Formula; Symmetry; Case; lab value; Method; Remark; Result
CaCuCl₄ (calcium copper chloride); #140; -; -; PET-OMat-S (machine-learned potential); -; bulk modulus K 40 GPa
InGa2N2As; P3m1; (11-20) surface, 5.3 Å film; -; DFT (r2SCAN); -; "average nearest-neighbor distance 2.007 Å; film thickness measured between the outermost atomic centers 4.656 Å; shortest interatomic distance 1.844 Å"
Hf4CoBi2; C2/c; Ru substituting for Co, 1 in 4; -; r2SCAN+rVV10; -; electronic DOS in a window of about ±0.4 eV centered on the Fermi energy 0.674 states/eV per atom
Ba₄NaB₃N₆; #229; -; -; hybrid DFT (HSE06); -; "calculated largest energy gap near the Fermi level 3.205 eV; calculated HOMO-LUMO energy gap ΔEHL 3.205 eV"
MgIn₂SnAs₄ (magnesium indium tin arsenide); #121; substitutional Ag on the Mg site (AgMg), 1-in-5 replacement; -; vdW-DF; doubtful: it includes the strain energy of another functional's geometry; substitution energy E_sub 2.22 eV
VSi₂ (vanadium silicide); #139; neutral interstitial H atom (Hᵢ), V-rich environment, 27 atoms per supercell; -; hybrid DFT (HSE06); doubtful: it includes the strain energy of another functional's geometry; formation enthalpy 0.31 eV
AgZn₂InS₄ (silver zinc indium sulfide); #121; -; Ag0.5In0.5ZnS2 (alloy): optical gap = 1.95 eV (solid solution of ZnS and AgInS2); DD-r2SCANH; -; "calculated largest energy gap near the Fermi level 2.587 eV; calculated HOMO-LUMO energy gap ΔEHL 2.587 eV"
Y₂HfO₅ (yttrium hafnium oxide); #63; (001) slab, 10.8 Å thin film; -; DFT (r2SCAN); -; "average nearest-neighbor distance 2.088 Å; film thickness measured between the outermost atomic centers 8.758 Å; shortest interatomic distance 1.952 Å"
Ti₂Co₃Ge (titanium cobalt germanide); #194; (101̄0) slab, 12.5 Å thin film; -; DFT-PBEsol; -; electronic DOS in a window of about ±0.2 eV centered on the Fermi energy 1.132 states/eV per atom
Pt3AgCu8; -; (001) film, about 13 Å thick ({111} on the underlying cubic axes), with Co for the outermost Cu; -; DFT-PBEsol; -; highest spin magnetic moment among all atomic sites 1.929 Bohr magnetons
Sn3Ge5; Pmm2; Bi substituting for Sn (site 1 of 3), 1 in 12; -; r2SCAN+D3(BJ); -; substitution energy E_sub 1.00 eV
TiSnPtS₆ (titanium tin platinum sulfide); #146; two-dimensional structure, 3-layer slab; -; rVV10; doubtful; conduction band minimum below the vacuum level 5.63 eV
Fe₁₁Si₅ (iron silicide); #221; substitutional Sn on the Fe site (SnFe) (next to 8 Fe), Sn doping level: 9.09%; -; MS2; -; "electronic DOS in a window of about ±0.4 eV centered on the Fermi energy 0.313 states/eV per atom; spin polarization near the Fermi level 71.34 %; total spin moment ms of the cell 8.021 Bohr magnetons; highest spin magnetic moment among all atomic sites 2.807 Bohr magnetons"
Ti-Nb-Co compound Ti₅NbCo₄; #123; -; -; PET-OMat-S (machine-learned potential); -; "shear modulus (VRH average) 49.34 GPa; VRH-averaged elastic modulus E 133.3 GPa; elastic stiffness constant C11 210.5 GPa; elastic stiffness constant C12 132.1 GPa; elastic stiffness constant C13 119.5 GPa; elastic stiffness constant C33 183.5 GPa"
BiCdS₂Cl; #12; -; -; BEEF-vdW; -; "calculated largest energy gap near the Fermi level 1.917 eV; calculated HOMO-LUMO energy gap ΔEHL 1.917 eV"
LiAlPb₂O₆ (lithium aluminum lead oxide); #146; substitutional Hg on the Li site (HgLi), 1-in-4 replacement; -; DFT (r2SCAN); -; substitution energy E_sub 4.18 eV